First-principles data

| Formula | Space group | Theory | Volume [Å³ per atom] |
|---|---|---|---|
| monoclinic cesium ruthenium rhodium antimonide (Cs2RuRh3Sb4) | Cm | r²SCAN+rVV10 | 27.6 |